Q: What does r²SCAN give for a Zn atom (bonded to 3 O; 3.79 Å from the defect) at an O vacancy holding one H (charge -1; as H on metal; the missing O was bonded to 1 In, 1 Ga and 1 Zn; nearest metals In at 1.7 Å, Zn at 1.8 Å, Ga at 2.3 Å, In at 3.7 Å and In at 4.2 Å) in reduced-density amorphous InGaZnO4 (ρ = 4.75 g cm⁻³) (remark: such values missed their lab check; a learned potential made the glass; metals trap two of the electrons, and in HSE06 such forms are almost never as stable as charge +1)?
A: The C_Q(⁶⁷Zn) is -51.2 MHz and the electric field gradient asymmetry parameter is 0.61.